Calculated properties

With DFT (LDA), we obtain for a tin dopant on a gallium site in a sheet of GaS (1 in 18) (remark: doubtful) a total spin moment per cell of 0.500 μ_B and a maximum atom-resolved spin moment of 0.117 μ_B.

With DFT-r2SCAN, we obtain for a silver dopant on a zinc site (site 2 of 5) in MgZn5O6 (No. 156) (1 in 15) (remark: doubtful) a total spin moment per cell of 0.360 μ_B and a maximum atom-resolved spin moment of 0.098 μ_B.

Calculations on an antimony dopant on a silicon site in willemite-II Si3N4 (16.7% Sb) with RPBE (remark: doubtful) yield a total spin moment per cell of 0.394 μ_B and a maximum atom-resolved spin moment of 0.076 μ_B.

With BLYP, we obtain for N substituting for O (site 4 of 8) in Cd3Ga2SnO8 (Cm) (6.25% N) a total spin moment per cell of 1.062 μ_B and a maximum atom-resolved spin moment of 0.603 μ_B.

With RPBE, we obtain for a neutral silicon antisite on the ruthenium site in B20 RuSi (32-atom cell) (remark: doubtful) a total spin moment per cell of 0.471 μ_B and a maximum atom-resolved spin moment of 0.047 μ_B.

With DFT-PBE, we obtain for an aluminum dopant on a silicon site (site 1 of 2) in Sn2GeSi3N8 (No. 5) (1 in 6) a total spin moment per cell of 0.999 μ_B and a maximum atom-resolved spin moment of 0.150 μ_B.

Calculations on a neutral Zn vacancy in ZnS (Imm2) (under +0.75% of biaxial strain in the (110) plane, 32-atom cell) with DFT-PBEsol (remark: doubtful: the moment doesn't fit the electron count, so bands are partly filled on this k-mesh) yield a total spin moment per cell of 0.889 μ_B and a maximum atom-resolved spin moment of 0.088 μ_B.

With HSE03, we obtain for an indium dopant on a silicon site in TiSiC2 (No. 160) (1 in 7) (remark: doubtful) a total spin moment per cell of 1 μ_B.

With DFT-HSE06, we obtain for a neutral iron interstitial in ilmenite TiFeO3 (40-atom cell) a total spin moment per cell of 34 μ_B and a maximum atom-resolved spin moment of 3.442 μ_B.

With DFT-HSE06, we obtain for Sb substituting for Se (site 1 of 4) in Mo4Se4TeS3 (Cm) (1 in 8) (remark: doubtful) a total spin moment per cell of 0.500 μ_B and a maximum atom-resolved spin moment of 0.080 μ_B.

Calculations on a lead dopant on a titanium site (site 2 of 2) in Ti2NbVO8 (No. 1) (1 in 6) with DFT-r2SCAN yield a total spin moment per cell of 4 μ_B and a maximum atom-resolved spin moment of 1.177 μ_B.

With DFT-PBE, we obtain for a gallium dopant on a silicon site (site 1 of 2) in YSi2NbO8 (No. 119) (12.5% Ga) (remark: doubtful: the moment doesn't fit the electron count, so bands are partly filled on this k-mesh) a total spin moment per cell of 0.838 μ_B and a maximum atom-resolved spin moment of 0.055 μ_B.

Calculations on a neutral nitrogen-site vacancy (next to 3 Al and 1 In) in In2GaAl3N6 (No. 8) (36-atom cell) with revPBE+D3 (remark: doubtful) yield a total spin moment per cell of 0.336 μ_B and a maximum atom-resolved spin moment of 0.042 μ_B.

Calculations on a chlorine dopant on an oxygen site in calcite (CaCO3) (1 in 24) with DFT-r2SCAN yield a total spin moment per cell of 1 μ_B and a maximum atom-resolved spin moment of 0.214 μ_B.

With r2SCAN+D3(BJ), we obtain for a zinc dopant on an aluminum site in In2AlGaTe4 (No. 156) (1 in 4) (remark: doubtful: the moment doesn't fit the electron count, so bands are partly filled on this k-mesh) a total spin moment per cell of 0.559 μ_B and a maximum atom-resolved spin moment of 0.034 μ_B.

Calculations on a neutral H interstitial in zinc-blende InP (F-43m) (32-atom cell) with PBE+D3(BJ) (remark: doubtful) yield a total spin moment per cell of 0.000 μ_B and a maximum atom-resolved spin moment of 0.000 μ_B.